r2SCAN meta-GGA run on Sr₂Pd₂Ag (space group P4/mbm), (100) facet, 14.8 Å film finished: density of states within about 0.2 eV of the Fermi level = 0.404 states/eV per atom
rMS-RPBEl run on VIr₅ (space group Cmmm), (100) facet, 7.6 Å film finished: density of states within about 0.2 eV of the Fermi level = 1.114 states/eV per atom
r2SCAN+D3(BJ) run on rutile IrO₂, (101) facet, 12.9 Å film finished: density of states within about 0.2 eV of the Fermi level = 0.507 states/eV per atom
HSE06 hybrid DFT run on ScV₄Ru₅ (space group P4/mmm), (101) facet, 11.8 Å film finished: density of states within about 0.2 eV of the Fermi level = 0.573 states/eV per atom
HISS run on Ta₂Ge (space group I4/mcm), (101) facet, 6.0 Å film finished: density of states within about 0.2 eV of the Fermi level = 0.608 states/eV per atom
DFT-LDA run on CoPt₅ (space group Cmmm) finished: density of states within about 0.2 eV of the Fermi level = 1.437 states/eV per atom, spin polarisation near the Fermi level = -32.18 %, largest spin moment on one atom = 1.996 μB
DFT (PBEsol) run on HfTiTe₄ (space group Imma), (110) facet, 8.3 Å film finished: density of states within about 0.2 eV of the Fermi level = 0.227 states/eV per atom
r2SCAN+D3(BJ) run on Mo₂ReS₅Te (space group Cm) finished: density of states within about 0.2 eV of the Fermi level = 0.380 states/eV per atom